Q: What does r2SCAN+SOC give for a v_Sr⁰ center (11-fold site) in Sr6PtBi2 (P-62m) (27-atom cell, from the pure elements) (remark: doubtful: it includes the strain energy of another functional's geometry)?
A: The defect formation energy is 1.00 eV.

Q: What does r2SCAN meta-GGA give for a v_Cl⁰ center in Cs2TeCl4I2 (I4/mmm) (36-atom cell, from the pure elements)?
A: The defect formation energy is 1.93 eV.

Q: What does r2SCAN meta-GGA give for a v_Pt⁰ center in PtPd (P-6m2) (36-atom cell, Pt-rich)?
A: The defect formation energy is 1.37 eV.

Q: What does r2SCAN+D3(BJ) give for a neutral Te-on-Br antisite in SbTeBr (C2/m) (36-atom cell, from the pure elements)?
A: The defect formation energy is 1.41 eV.

Q: What does HSE06 hybrid DFT give for a neutral O interstitial in RbZn4P3 (R-3m) (32-atom cell, from the pure elements) (remark: doubtful: it includes the strain energy of another functional's geometry)?
A: The defect formation energy is -1.68 eV.

Q: What does PET-MAD-S 1.6 (machine-learned potential) give for a v_B⁰ center in AlB2-type NbB2 (24-atom cell, Nb-rich)?
A: The defect formation energy is -0.65 eV.

Q: What does MACE-MPA-0 (machine-learned potential) give for a Se_i⁰ center in Cd3Zn3S5Se (P1) (24-atom cell, from the pure elements)?
A: The defect formation energy is 1.49 eV.

Q: What does r2SCAN meta-GGA give for a v_Ga⁰ center (site 2 of 2) in MgAg5Ga6 (C2/m) (36-atom cell, from the pure elements) (remark: doubtful)?
A: The defect formation energy is 0.25 eV.

Task: estimate the SOGGA result for a Te_i⁰ center in TiSn3S6Te2 (P3m1) (36-atom cell, from the pure elements) (remark: doubtful: it includes the strain energy of another functional's geometry).
Answer: defect formation energy 1.14 eV

Q: What does rev-vdW-DF2 give for a v_Ba⁰ center in BaPdP (P-6m2) (24-atom cell, from the pure elements) (remark: doubtful: it includes the strain energy of another functional's geometry)?
A: The defect formation energy is 4.38 eV.

Task: estimate the r2SCAN+D3(BJ)-ATM result for a v_Sb⁰ center (site 2 of 3) in ordered InP0.5Sb0.5 (Pm) (24-atom cell, from the pure elements).
Answer: defect formation energy 2.55 eV

Task: estimate the SevenNet-0 (machine-learned potential) result for a v_Al⁰ center (next to 8 Ag and 4 Al) in Ag6Al5 (Cm) (33-atom cell, Al-rich).
Answer: defect formation energy 0.52 eV